With r²SCAN, we obtain for the (100) surface plane of CaMgGe (Pnma) (7.4 Å thick layer) an E_vac − E_CBM of 1.84 eV.
With r²SCAN, we obtain for CaFe2SiP (I4mm) a calculated bandgap energy of 0.00 eV.
Calculations on the (110) surface plane of Zr5Mo (P4/mmm) (9.3 Å thick layer) with HSE06 (remark: doubtful: it includes the strain energy of another functional's geometry) yield a surface energy per unit area of 1.52 J/m2.
Calculations on the neutral Ga_As defect (site 6 of 6) in Ga7PAs6 (R3m) (42 atoms/cell) with PBEsol yield a calculated occupied-unoccupied gap of 0.000 eV.
Calculations on CdGa2GeN4 (I-42m) with MACE-MPA-0+D3(BJ) (machine-learned potential) yield an elastic modulus C44 of 124.4 GPa, a maximum phonon frequency at Γ (simulation cell) of 694.5 cm-1, a VRH Poisson's ratio of 0.291, an isotropic aggregate V_P of 6.587 km/s, a v_t (polycrystal) of 3.578 km/s and a Debye temperature derived from elastic moduli of 512.9 K.
With r²SCAN+D4, we obtain for the (001) surface plane of LuInO3 (Pnma) (10.8 Å thick layer) a surface energy per unit area of 1.71 J/m2.
With MACE-MPA-0 (machine-learned potential), we obtain for the (100) surface plane of Mg4PdAl (I422) (10.1 Å thick layer) a surface energy per unit area of 0.87 J/m2.
Calculations on Ga substituting for In (site 2 of 2) in Mg12RhIn3 (P4/mmm) (1 in 6) with HSE06 yield an electronic DOS in a window of about ±0.4 eV centered on the Fermi energy of 0.375 states/eV per atom.
With r²SCAN, we obtain for PdCoNiAuIn6 (Pm) an electronic DOS in a window of about ±0.4 eV centered on the Fermi energy of 0.359 states/eV per atom and a formation energy referenced to the Pm phases of PdNi2AuIn6 and PdCo2AuIn6 of -3.448 meV/atom.
With PBEsol, we obtain for the neutral V_Hg defect in K2HgSnSe4 (I-42m) (supercell size: 32 atoms, reference: pure elements) an E_form of 2.66 eV.
With HSE06, we obtain for a neutral O vacancy (site 2 of 3) in BaSnNb2O8 (P-1) (36-atom cell) a calculated widest gap in the density of states around E_F of 3.438 eV and a calculated occupied-unoccupied gap of 2.219 eV.
With r²SCAN, we obtain for Zr4IrGa (I422) a heat of formation of -0.60 eV per atom.